Computed values

[PBE+D3(BJ)] Sn₃S₄Se₂ (space group C2/m): enthalpy of formation = -0.49 eV per atom
[r2SCAN] (101̄0)-oriented potassium hexafluorotitanate surface (space group P3̄m1), 19.8-Å-thick slab: calculated E_g^dir = 5.452 eV
[MACE-MPA-0 (machine-learned potential)] Ga₅P₄As (space group Imm2): lowest Γ-point phonon frequency excluding acoustic modes (imaginary reported as negative) = 74.38 cm⁻¹
[TPSS] Si₄GeC₃ (space group P4̄3m), nitrogen incorporated on the germanium sublattice (NGe), with 25% nitrogen: near-Fermi-level density of states (DOS, window half-width ≈ 0.4 eV) = 0.049 states/eV per atom
[LDA] Cs2RbI3 (space group I4/mmm), neutral Rb-on-Cs antisite, 30-atom cell, from the pure elements: formation energy = 0.13 eV
[r²SCANh] GeSiO₄ (space group P4̄2₁m), neutral oxygen interstitial (Oᵢ), calculated in a cell of 24 atoms: calculated max. energy gap near E_F = 4.681 eV, calculated HOMO-LUMO energy gap ΔE_HL = 4.681 eV
[HSEsol] (010)-oriented ScCu₂InO₄ surface (space group C2/m), 6.5-Å-thick slab: calculated electronic band gap = 2.09 eV
[PBE+D4] (112̄0)-oriented Hg₂SSe surface (space group P3m1), 6.5-Å-thick slab: ionisation energy = 5.73 eV
[PBEsol+D3(BJ)] MgGeBr₆ (space group R3), nanosheet, 2-layer-thick film (remark: doubtful): electron effective mass = 0.87 m0
[PET-MAD-S 1.6+D3(BJ) (machine-learned potential)] CdHg₄Te₅ (space group R3m): G_H = 9.23 GPa, Hill-averaged Young's modulus = 25.75 GPa, elastic stiffness coefficient c11 = 58.67 GPa, elastic stiffness coefficient c12 = 33.98 GPa, elastic stiffness coefficient c13 = 29.83 GPa, elastic stiffness coefficient c33 = 62.67 GPa; vs experimental value: Hg0.8Cd0.2Te (alloy, F-43m): Young's modulus 48.1 GPa (single crystal, (111) face, Bridgman-grown)
[r2SCAN] Si₂CGe (space group Pmm2): near-Fermi-level density of states (DOS, window half-width ≈ 0.4 eV) = 0.151 states/eV per atom
[PBE+D3(BJ)] beta-hafnium nitride chloride, neutral hafnium interstitial (Hfᵢ), +1.6% biaxial epitaxial strain on (0001) (ordered-phase indexing), 24-atom simulation cell (remark: doubtful): largest local magnetic moment (spin contribution) = 0.709 μ_B